Simulation summary

PET-MAD-S 1.6 (machine-learned potential) gives tetragonal rutile SnO2 (relaxed from Imma) a total energy with respect to the rutile-type structure of 1.12 meV per atom.
revPBE gives α-PbO2-type ZnF2 a total energy with respect to the rutile-type structure of 8.57 meV per atom.
TPSS predicts that sellaite (MgF2) (initial symmetry Pnnm) has a total energy with respect to the rutile-type structure of -0.03 meV per atom.
PET-OMAD-S (machine-learned potential) gives cubic TiO2 [Fm-3m] a total energy with respect to the rutile-type structure of 233.4 meV per atom.
r²SCAN+D3(BJ) gives tetragonal GeO2 [I4/m] (remark: doubtful: it includes the strain energy of another functional's geometry) a total energy with respect to the rutile-type structure of 82.52 meV per atom.